According to HSE06 hybrid DFT, S incorporated on the Se sublattice (S$_\text{Se}$) (3-fold site) in a sheet of Bi$_2$Sb$_2$Se$_3$Te$_3$ (1 in 6) (remark: doubtful: it includes the strain energy of another functional's geometry) has a ΔE$_{sub}$ of 0.19 eV. According to r2SCAN+SOC, Pb incorporated on the Ga sublattice (Pb$_\text{Ga}$) (12-fold site) in Al$_8$Ga$_3$La$_3$ (Immm, No. 71) (1 in 9) has a density of states within about 0.4 eV of the Fermi energy of 0.341 states/eV per atom. According to DFT-LDA, Br$_5$InNa$_4$(100) (I4/m, No. 87) (19.2 Å film) has an ionization potential of 4.73 eV. According to MACE-MPA-0 (machine-learned potential), Cu$_2$In(001) (Cmcm, No. 63) (6.4 Å film) has a surface energy per unit area of 0.75 J/m^2. At the r2SCAN meta-GGA level, a neutral Ga-on-P antisite defect (Ga$_\text{P}$) (site 3 of 4) in As$_2$Ga$_3$InP$_2$ (R3m, No. 160) (48-atom cell) shows an average outward displacement of the defect's nearest neighbors of 0.065 angstrom and a largest displacement of a host atom of 0.098 angstrom. According to HSE06 hybrid DFT, a neutral Cd-on-Ge antisite defect (Cd$_\text{Ge}$) in Ag$_2$CdGeTe$_4$ (I$\bar{4}$, No. 82) (32-atom cell) (remark: doubtful) has a theoretical maximum gap around the Fermi energy of 0.626 eV. At the DFT (PBEsol) level, a neutral La vacancy (12-fold site) in La3Si2N3O4 (I-4m2) (60-atom cell) (remark: doubtful) shows a total spin magnetic moment of the cell of 0.245 μ_B and a largest atomic spin magnetic moment of 0.017 μ_B. At the r2SCAN+D3(BJ) level, BaMgO$_7$Te$_2$ (Ama2, No. 40) shows a theoretical maximum gap around the Fermi energy of 2.850 eV and a theoretical energy gap between occupied and unoccupied states of 2.850 eV. At the DFT (PBEsol) level, ordered Ga$_{0.5}$Al$_{0.5}$As(100) (Imm2, No. 44) (5.6 Å film) shows a surface energy per unit area of 0.51 J/m^2. At the vdW-DF3-opt1 level, the (11-20) surface of InGa2N2As (P3m1) (7.1 Å film) (remark: doubtful: it includes the strain energy of another functional's geometry) shows a surface energy per unit area of 0.75 J/m^2. At the DFT-LDA level, Ni incorporated on the P sublattice (Ni$_\text{P}$) (site 2 of 2) in alpha-CdP$_2$ (1 in 16) (remark: doubtful: it includes the strain energy of another functional's geometry) shows a ΔE$_{sub}$ of 1.97 eV. At the AM05 level, the (10-11) surface of HfMn6Sn6 (P6/mmm) (4.1 Å film) shows a total magnetic moment per atom of 1.46 μ_B/atom. According to optB88-vdW, a neutral W-on-S antisite defect (W$_\text{S}$) (site 5 of 7) in MoS$_7$SeW$_3$ (Pm, No. 6) (24-atom cell) has a total spin magnetic moment of the cell of 2.002 μ_B and a largest atomic spin magnetic moment of 1.299 μ_B. At the r2SCAN+rVV10 level, a neutral Ti-on-Sc antisite defect (Ti$_\text{Sc}$) in Mn$_4$ScTi (F$\bar{4}$3m, No. 216) (24-atom cell) (remark: doubtful) shows a density of states within about 0.4 eV of the Fermi energy of 0.743 states/eV per atom, a degree of spin polarisation around E$_F$ of 40.90 %, a total spin magnetic moment of the cell of 14.65 μ_B and a largest atomic spin magnetic moment of 1.519 μ_B. According to SG4, the (11-20) surface of AgNiS2 (P63/mmc) (8.3 Å film) (remark: doubtful: it includes the strain energy of another functional's geometry) has a surface energy per unit area of 0.54 J/m^2. According to r2SCAN+SOC, Ba2PtZn3Ga4 (P-4m2) has a density of states within about 0.4 eV of the Fermi energy of 0.458 states/eV per atom.